Simulation summary

transition-state theory on r2SCAN+rVV10 run on amorphous WO3 with 4.1 OH per nm² (a model of tungsten's native oxide), carrying the product of O-H* + Ru(dmbd)(CO)3 → O-Ru(CO)3(dmbd·H)*, reaction Ru(CO)3(dmbd·H)* + H2 → RuH(CO)3* + dmbd·H2, surface cell area 1.46 nm², p = 10 Pa (remark: not checked against measurements; a higher saddle may lie on the way; one patch of a glass that a learned potential made) finished: Arrhenius activation energy of the reaction from the adsorbed state at 250 °C = 1.12 eV, log10 of the pre-exponential factor for the reaction from the adsorbed state in s⁻¹ at 250 °C = 12.1, base-10 logarithm of the unimolecular rate constant from the adsorbed state in s⁻¹ at 250 °C = 1.3, log10 kr (reverse reaction, kr in s⁻¹) at 250 °C = 6.7, base-10 logarithm of the reactive sticking coefficient, 250 °C = -11.7